Simulation summary

Compound & Case & Method & Remark & Result \\
\hline
otherwise H-terminated Si(001)-(2×1) & reaction SiH2* → Si* + H2(g) (elimination from an adsorbed fragment; the group's H leaves with one of its own H atoms) bridging neighbouring atoms of two dimers in one row (Si and Si), 2.36 nm² supercell & ωB97M-V//r2SCAN+rVV10 with a CCSD(T) cluster correction & not checked against measurements & energy of reaction to the separated products 1.39 eV; E$_{rxn}$, adsorbed final state, no desorption 1.36 eV; product desorption energy 0.02 eV \\
elementary step CCN* + * → C2* + N* on tetragonal MoSi$_{2}$(112) with Si termination & - & r2SCAN+rVV10//rev-vdW-DF2 & not checked against measurements; the surface itself rearranges & ΔE$_{rxn}$ (species adsorbed separately) 0.45 eV \\
otherwise H-terminated Si(001)-(2×1) & reaction H* + Br* → HBr(g) (recombinative desorption) at the two atoms of one dimer (Si-H and Ge-Br), 2.36 nm² supercell & HSE06-D3(BJ)//r2SCAN+rVV10 & not checked against measurements & energy of reaction to the separated products 2.71 eV; E$_{rxn}$, adsorbed final state, no desorption 2.44 eV; product desorption energy 0.28 eV \\
amorphous Ta2O5 with 4.7 OH per nm² & reaction O-H* + Ru(tmm)(CO)3 → O-Ru(CO)3(tmm·H)* (Ru(tmm)(CO)3 = tricarbonyl(trimethylenemethane)ruthenium) at a full inhibitor layer of bis(dimethylamino)dimethylsilane (bound by SiMe2(NMe2)2 + H* → SiC4H12N* + C2H7N; 3.1 per nm²), less one molecule per cell,, 1.27 nm² cell & r2SCAN+rVV10 & not checked against measurements; one patch of a glass that a learned potential made; the slab has a lower form & E(adsorbed products) − E(separated reactants) -0.40 eV \\
W (110), bare & reaction AlMe3 → C3H8Al* + H* (by C-H scission; AlMe3 = trimethylaluminium), surface cell area 1.13 nm² & RPBE//r2SCAN+rVV10 & not checked against measurements & E(adsorbed products) − E(separated reactants) -0.91 eV \\
the reaction C2H2* → 2 CH* on Rh(111) precovered with 11.9 O per nm² & 1.01 nm² cell & RPBE//rev-vdW-DF2 & not checked against measurements; the layer rearranges into a higher form than its reference, and a lower one may exist & ΔE$_{rxn}$ (species adsorbed separately) -0.13 eV \\
loss of one H atom from adsorbed CH$_{3}$NCH$_{2}$ to the Al/Ni-terminated NiAl(110) surface, leaving CH$_{3}$NCH* and H* & - & r2SCAN+rVV10//rev-vdW-DF2 & not checked against measurements & ΔE$_{rxn}$ (species adsorbed separately) -0.36 eV \\
loss of one H atom from adsorbed SiH$_{3}$CH$_{3}$ to the Ni/Si-terminated NiSi(111) surface, leaving SiH$_{2}$CH$_{3}$* and H* & - & optB88-vdW//rev-vdW-DF2 & not checked against measurements & ΔE$_{rxn}$ (species adsorbed separately) -1.19 eV \\